{"formula": "gaseous tBu", "case": "name: tert-butyl radical", "xc": "PBE0-D3(BJ)//ωB97X-D3(BJ)", "remark": "not checked against measurements; the ion is at best metastable", "VDE of the anion [eV]": 0.23}
{"formula": "gaseous GeFI2", "case": "name: fluorodiiodogermyl radical", "xc": "ωB97X-D3(BJ)", "Hirshfeld charge q(Ge) [e]": 0.33, "Hirshfeld charge q(F) [e]": -0.23, "Hirshfeld net atomic charge on each iodine [e]": -0.05, "Hirshfeld spin population on the Ge atom": 0.52, "Hirshfeld spin population on the F atom": 0.06, "Hirshfeld Nα − Nβ for each I atom": 0.21}
{"formula": "polar orthorhombic (Pca21) Hf0.5Zr0.5O2 with Ti on 6.25% of the cation sites", "case": "(111) film at +2% biaxial strain, one quasi-random Hf15Zr15Ti2O64 cell, uniform polarization reversal with oxygen crossing the cation planes, through Pbcm", "xc": "PBEsol", "remark": "the same calculation in r2SCAN+rVV10 missed its lab check; real films switch at far lower fields", "ideal coercive field from the steepest point of the switching energy profile, forward [MV/cm]": 14.9, "ideal coercive field from the steepest point of the switching energy profile, backward [MV/cm]": 15.8}
{"formula": "first intermediate in the aqueous cleavage of the Si-H bond of Si(GeH3)F2-H (a cluster model of SiGe) by HF2⁻", "case": "3 further explicit waters, etchant at 1 mol/L, associative path; at this point: adduct", "xc": "ωB97M-V/SMD//B3LYP-D4", "Wiberg bond order between the central Si and the leaving H": 0.86, "IAO atomic charge at the Si centre [e]": 1.40, "intrinsic atomic orbital (IAO) charge of the departing hydrogen [e]": -0.22}
{"formula": "GaAs (gallium arsenide)", "sg": "F-43m", "case": "substitutional Sc on the Ga sublattice at an anti-phase boundary on (110), after sliding sideways from the ideal structure, charge 0", "xc": "r2SCAN (VASP)", "relaxation volume far from the fault [Å3]": 11.7}
{"formula": "polar orthorhombic (Pca21) ZrO2 with Ba on 6.25% of the cation sites and compensating vacancies on 3.12% of the O sites", "case": "stress-free, one quasi-random Zr30Ba2O62 cell, single domain, axis 1 the long one and 3 along the polarization as counted from fluorite", "xc": "HSE06", "remark": "not checked against measurements", "piezo coefficient d33 [pm/V]": -2.3, "piezo coefficient d31 [pm/V]": -3.9, "piezo coefficient d32 [pm/V]": -6.3, "piezo coefficient d15 [pm/V]": -10.7, "piezo coefficient d24 [pm/V]": 4.1, "effective d33,f of a film clamped by its substrate, along c [pm/V]": -5.08}
{"formula": "N(ads) layer on the Mo/Si-terminated (110) facet of tetragonal MoSi2", "case": "1.25 nm² cell", "xc": "rev-vdW-DF2", "remark": "the surface itself rearranges; at best metastable in rev-vdW-DF2; lies above a mixture of thinner and denser layers in rev-vdW-DF2; may be far too high, as forms that rebuild the surface were set aside", "work function at a coverage of 11.2 per nm² [eV]": 5.49, "mean Bader partial charge summed over each adsorbate, at 11.2 adsorbates per square nanometer [e]": -1.98}
{"formula": "bare tungsten(110)", "case": "reaction [O]* + MoCl5 → Cl* + [O]MoCl4 at a full inhibitor layer of butanoic acid (bound by nPrCOOH → C4H7O* + O* + ½ H2; 4.0 per nm²), 1.48 nm² cell, gas at 10 Pa", "xc": "transition-state theory on optB88-vdW//r2SCAN+rVV10", "remark": "not checked against measurements; an unconfirmed saddle; with estimated vibrations", "log10(r_net / s⁻¹) per site at 250 °C, competing reactions neglected": -2.7, "log10(r_net / s⁻¹) per site at 400 °C, competing reactions neglected": -1.3, "log10(r_net / s⁻¹) per site at 550 °C, competing reactions neglected": -0.4}
{"formula": "EI fragmentation SnH(OH)2 + e⁻ → [OH]⁺ + SnH(OH) + 2e⁻ (gas phase)", "xc": "PBE0-D3(BJ)//ωB97X-D3(BJ)", "remark": "not checked against measurements", "0 K thermochemical limit for the reaction [eV]": 15.32}
{"formula": "elementary step Mo(CH2CHCH2)2* + O* → Mo(CH2CHCH2)* + CH2CH(CH2)O* on Mo(110)", "xc": "rev-vdW-DF2", "remark": "this method puts whole depositions too far uphill", "ΔEr (each adsorbed species calculated separately) [eV]": 2.23}
{"formula": "EtSH adsorbed on bare monoclinic HfO2(-111)", "case": "coverage 0.76 per nm², intact", "xc": "RPA+rSE@PBEsol//r2SCAN+rVV10", "remark": "not checked against measurements; at best metastable, as a reacted form is lower in r2SCAN+rVV10", "adsorption energy (negative if bound) [eV]": -1.19}
{"formula": "(010)-oriented β-Ga2O3 with a hydroxylated surface (5.8 terminal and 5.8 bridging OH/nm² before exchange) on which bromine has displaced 0.7 OH/nm²", "case": "reaction OH(surface) + 1/2 Br2(g) → Br(surface) + 1/2 O2(g) + 1/2 H2(g), 1.37 nm² cell", "xc": "HSE06//r2SCAN+rVV10", "remark": "not checked against measurements", "mean energy of reaction for building up this coverage from zero [eV]": 1.39}
{"formula": "InGaZnO4 (IGZO)", "sg": "P2/m", "case": "Se_O defect, Ga and Zn ordered in rows, charge +3, spin 1/2, on the O site with 1 Ga and 3 In at a mean 2.15 Å, about C1 symmetry, nucleus: In with 6 O at 2.14 to 2.22 Å, 4.19 Å from the atom with the most spin", "xc": "HSE06", "remark": "this charge is never the stable one; the isotropic part lacks core polarization", "¹¹⁵In isotropic hyperfine constant [MHz]": 39.8, "b(¹¹⁵In) (A∥ = a + 2b) [MHz]": 7.85}
{"formula": "bare ruthenium(0001)", "case": "reaction HfCpCl3 → Hf(C5H5)Cl2* + Cl* (HfCpCl3 = trichloro(cyclopentadienyl)hafnium) at a full inhibitor layer of acetylacetone (enol) (bound by Hacac → C5H7O2* + ½ H2; 2.5 per nm²), less one molecule per cell,, 1.57 nm² cell, gas at 10 Pa", "xc": "transition-state theory on rev-vdW-DF2//r2SCAN+rVV10", "remark": "not checked against measurements; an unconfirmed saddle; the inhibitors move aside, over an unknown barrier; with estimated vibrations", "Arrhenius activation energy of the reaction from the adsorbed state at 250 °C [eV]": 0.34, "log10(k/s⁻¹) from the adsorbed state at 250 °C": 9.9, "common logarithm of the rate coefficient for the reverse process (per second) at 250 °C": 4.2, "lg(rf / s⁻¹) per site, reverse reaction excluded, T = 250 °C": 4.0}
{"formula": "low quartz (silica)", "case": "Fe_i defect, net spin 4 μB at charge +2 and 3 μB at charge +1", "xc": "HISS", "remark": "such values missed their lab check", "E(q = +2, Req of q = +1) − E(q = +2, Req of q = +2) [eV]": 1.08, "E(q = +1, Req of q = +2) − E(q = +1, Req of q = +1) [eV]": 1.26}
{"formula": "AlMe2Cl adsorbed on bare WC(0001), ending in W", "case": "coverage 1.14 per nm², intact", "xc": "rev-vdW-DF2", "remark": "at best metastable, as a reacted form is lower in r2SCAN+rVV10", "shortest bond from adsorbate Al to surface W [angstrom]": 2.72}
{"formula": "amorphous In-Ga-Zn-O (In:Ga:Zn = 2:2:1)", "case": "O atom (bonded to 1 In, 1 Ga and 1 Zn at 1.85 to 2.10 Å), defect-free, quenched sample 3", "xc": "r²SCAN", "remark": "such values missed their lab check; a learned potential made the glass", "¹⁷O quadrupolar coupling constant C_Q [MHz]": 5.03, "electric field gradient asymmetry parameter": 0.04}
{"formula": "gas-phase dissociative electron attachment e⁻ + GeHMe2Cl → GeHMeCl⁻ + CH3", "xc": "CCSD(T)//ωB97X-D3(BJ)", "remark": "not checked against measurements", "0 K thermochemical limit for the reaction [eV]": 1.30}
{"formula": "4H-silicon carbide", "case": "V_Si–P_C complex, on the hexagonal site of C and the quasi-cubic site of Si, net spin 1 μB at charge -2 and 0 μB at charge -3, in a metastable form at charge -3", "xc": "r²SCAN", "remark": "the same atoms are lower as another defect; such values missed their lab check", "emission FWHM at 0 K for hole capture in charge state -3 [eV]": 0.32}
{"formula": "MgO", "sg": "Fm-3m", "case": "Ge on Mg's site, neutral, 1e20 defects/cm³", "xc": "HSE06 (partly with r2SCAN force constants) + T-matrix and Boltzmann transport", "remark": "the same calculation in r2SCAN missed its lab check", "lattice thermal conductivity κL at 300 K in the mass-only approximation for defect scattering [W/m·K]": 46.3, "lattice thermal conductivity at 300 K with defect scattering from force-constant changes only [W/m·K]": 46.9}
{"formula": "thermal ALD of NbSi2 on Si-terminated NbSi2(10-12) from NbI5, then Si2Cl6, then H2", "case": "doses: 10 Pa for 2 s then 100 Pa for 10 s then 100 Pa for 10 s, with 5 s purges", "xc": "a mean-field microkinetic model on optB88-vdW//rev-vdW-DF2 (worse than guessing on published processes)", "remark": "this model missed its lab check; saturation is unsure, as dense layers rebuild the surface; etching; that may be false, as this functional puts deposition too far uphill; the amount may depend on the film's assumed reach; the outcome rests on a by-product's vapour pressure, which is very unsure", "net areal density of Nb atoms added per cycle at 200 °C [atoms/nm²]": -5.0, "net areal density of Si atoms added per cycle at 200 °C [atoms/nm²]": -10}
{"formula": "gas-phase reaction GeCl4(thf) → GeCl4 + THF", "case": "thf: tetrahydrofuran", "xc": "PBE0-D3(BJ)", "remark": "a ligand is only loosely held", "interatomic distance from germanium to the oxygen atom of the leaving ligand in the reactant [angstrom]": 3.254, "Σ(Wiberg-Mayer bond orders) to the leaving ligand": 0.00, "q_Bader(leaving ligand) in the reactant [e]": -0.01, "vertical electronic dissociation energy (unrelaxed fragments) [kJ mol⁻¹]": 23}
{"formula": "indium zinc oxide (amorphous, 1 In per 2 Zn)", "case": "Zn atom (bonded to 4 O; 2.44 Å from the defect) at interstitial H (charge +1; as a hydroxyl; nearest metals Zn at 2.4 Å, Zn at 2.6 Å, Zn at 2.6 Å, In at 2.7 Å and In at 2.8 Å)", "xc": "HSE06 on r2SCAN geometries", "remark": "such values missed their lab check; a learned potential made the glass", "C_Q (e²qQ/h) of ⁶⁷Zn [MHz]": 34.6}
{"formula": "the gas-phase ligand exchange WCl6 + BH3 → WHCl5 + BH2Cl", "xc": "PW6B95-D3(BJ) on a saddle from the learned potential OrbMol-v2", "remark": "not checked against measurements; DFT didn't confirm this saddle", "saddle-point electronic energy relative to the reactant asymptote on the singlet PES (step 2 of 2) [kJ mol⁻¹]": -36.9}